Computed values

r²SCAN gives a neutral O vacancy (next to 1 Ge and 2 Ti) in TiGeO4 (P21212) (24-atom cell, from the pure elements) a ΔE_f of 5.5 eV. r²SCAN predicts that a neutral Ga vacancy (site 2 of 4) in In3Ga4AlN8 (R3m) (48-atom cell, from the pure elements) has a ΔE_f of 7.0 eV. r2SCAN+rVV10 gives a neutral native Ni interstitial in Ra₂IrNiO₆ (Fm3̄m, #225) (30-atom cell, from the pure elements) (remark: doubtful: it includes the strain energy of another functional's geometry) a ΔE_f of 2.1 eV. PET-OMat-S (machine-learned potential) gives a neutral Ni-on-Au antisite defect (next to 8 Au and 4 Ni) in MoNiAu₂ (P4mm, #99) (32-atom cell, from the pure elements) a ΔE_f of 0.3 eV. SevenNet-l3i5 (machine-learned potential) predicts that a neutral V vacancy (site 2 of 3) in V3Cr3Mn2 (Pmmm) (32-atom cell, from the pure elements) has a ΔE_f of 2.5 eV. N12 gives a neutral O vacancy (next to 1 Mn, 3 Na and 2 Sn) in Na₂MnSnO₄ (P2/m, #10) (32-atom cell, from the pure elements) (remark: doubtful: it includes the strain energy of another functional's geometry) a ΔE_f of 4.1 eV. r²SCAN gives a neutral Al-on-In antisite (10-fold site) in In5Al (Fmmm) (24-atom cell, In-rich) (remark: doubtful) a ΔE_f of -0.1 eV. SevenNet-0 (machine-learned potential) gives a neutral Ga vacancy in PtGaSi (F4̄3m, #216) (48-atom cell, from the pure elements) a ΔE_f of 0.9 eV.